Simulation summary

Calculations on TaIr7 [Fm-3m, #225] with PET-OMat-S (machine-learned potential) yield an incompressibility of 317 GPa.